Ti13Mo13Si2C24 [P1], far pair; HSE06 (remark: doubtful: the cells may differ in a second way, such as a distortion that only some of them made, so their differences needn't come from the stated change); density of states within about 0.4 eV of the Fermi level: 0.071 states/eV per atom
(10-10)-oriented β-niobium hemicarbide surface, thickness t = 20.2 Å; r2SCAN+SOC; density of states within about 0.2 eV of the Fermi level: 0.475 states/eV per atom
Fe5B2Si [Fmmm], Pb substituting for Fe (4-fold site), 1 in 20; PBEsol; lattice constant a: 7.835 Å; lattice constant b: 7.792 Å; lattice constant c: 10.22 Å; mean distance from the doped site to its 4 nearest neighbours: 2.398 Å; change in volume per atom: 4.348 %
Ga7P3As2Sb2 [Cm, No. 8], point defect Vac_P^{×} (site 2 of 3), cell size N_atoms = 42; HISS (remark: doubtful: the moment doesn't fit the electron count, so bands are partly filled on this k-mesh); calculated gap between filled and empty levels: 0.000 eV; net spin moment of the cell: 1.503 μB; largest spin moment on one atom: 0.085 μB
ScPtNiSn [F-43m], (110) surface, 4.5 Å film; HSE06; work function: 3.81 eV
intermetallic Ag7Cu3 [Amm2, No. 38]; BEEF-vdW; density of states within about 0.2 eV of the Fermi level: 0.266 states/eV per atom
molybdenum diarsenide (MoAs2) [Cmc21, No. 36], (100)-oriented surface, thickness t = 9.7 Å; HSE06; density of states within about 0.2 eV of the Fermi level: 0.344 states/eV per atom
CsVS2O8 [P-3]; HSE06 (remark: doubtful); calculated widest gap near the Fermi level: 3.200 eV
IrIn2 [Fm-3m], neutral In interstitial, 24-atom cell; r2SCAN; largest shift of a host atom: 2.814 Å
B2 LaTl; HSE06; density of states within about 0.2 eV of the Fermi level: 0.522 states/eV per atom; mean Fermi velocity: 4.277 10⁵ m/s
intermetallic MgScNiCu [F-43m, No. 216], point defect Vac_Cu^{×}, 32-atom cell, μi = μi(pure element); HSE06 (remark: doubtful: it includes the strain energy of another functional's geometry); formation energy: 0.56 eV
Sc5As4Se [I4/m]; r2SCAN+D3(BJ)-ATM; density of states within about 0.2 eV of the Fermi level: 0.211 states/eV per atom
strontium calcium platinum boride (SrCaPt8B2) [P-31m, No. 162]; r2SCAN; density of states within about 0.4 eV of the Fermi level: 0.477 states/eV per atom
CdZn4Te5 [Cm], (010) surface, 8.7 Å film; vdW-DF-cx; ionization potential: 5.31 eV
intermetallic Zr2PdAu3 [P4mm, No. 99], point defect Li_Pd, 1 out of 4; r2SCAN+rVV10; density of states within about 0.4 eV of the Fermi level: 0.411 states/eV per atom
Pt2B [P63/mmc], Sb substituting for Pt, 1 in 16; r2SCAN; density of states within about 0.4 eV of the Fermi level: 0.353 states/eV per atom